Formula	System	Functional	Remark	Electric quadrupole coupling constant C_Q of the O-17 nucleus [MHz]	Electric-field-gradient (EFG) asymmetry η
melt-quenched amorphous InGaZnO4 (quench rate 270 K/ps)	O atom (neighbours Ga at 1.82 Å (which has 4 O), Zn at 1.88 Å (4 O), Zn at 2.14 Å (4 O), In at 2.26 Å (5 O); 2.81 Å from the defect) at an O vacancy holding two H (charge 0; as two H on metals; the missing O was bonded to 2 In and 1 Ga; nearest metals Ga at 1.8 Å, In at 2.3 Å, Zn at 2.8 Å, In at 2.9 Å and Zn at 3.5 Å)	HSE06 on r2SCAN geometries	such values missed their lab check; a learned potential made the glass; includes a lasting rearrangement of the glass; the sign means little, as η is near 1	-2.92	0.99